First-principles data

Within ωB97M-V/C-PCM//B3LYP-D4, the aqueous cleavage of the Ge-Ge bond of GeH(OH)2-GeH3 (a cluster model of germanium) by HF2⁻ (3 further explicit waters, etchant at 1 mol/L, associative path) (remark: this method missed its lab check; ωB97M-V's barriers for Ge and SiGe are far above those from measured etch rates) is found to have an activation free energy at 25 °C (largest rise from the reactants or any earlier minimum) of 112.8 kJ mol⁻¹ and a per-bond log10 TST rate (rate in s⁻¹) for 1 M etchant at T = 25 °C of -7.0.

the reaction Ru(acac)* → Ru* + acac* on Ru(10-11) (acac: acetylacetonate) was studied in rev-vdW-DF2 (remark: this method missed its lab check; close to its periodic image, so may depend on the cell's size; the barrier may be too low, as DFT didn't follow the whole path), where its ETS − EIS, with the adsorbed reactant as initial state equals 0.65 eV.